Computed values

Task: estimate the DFT (r2SCAN) result for the sodium palladium carbide Na3PdC2 (No. 166).
Answer: reflectance contrast between polarisations at 633 nm 5 points

Q: What does r2SCAN+rVV10 give for the zirconium nitride ZrN (No. 194)?
A: The reflectance contrast between polarisations at 633 nm is 15 points.

Task: estimate the DFT (r2SCAN) result for Ca2Sc4O7 (P-1).
Answer: reflectance contrast between polarisations at 633 nm 5 points, mean imaginary relative permittivity ε″ due to interband transitions in the 800–2500 nm range 5.6, spectrally averaged (700–1350 nm) volume-normalised absorption of a small nanosphere in water 37.1 μm² per μm³ and spectrally averaged (400–700 nm) volume-normalised absorption of a small nanosphere in water 13.2 μm² per μm³

Q: What does DFT (r2SCAN) give for the cesium rubidium oxide Cs5RbO (No. 71)?
A: The reflectance contrast between polarisations at 633 nm is 14 points.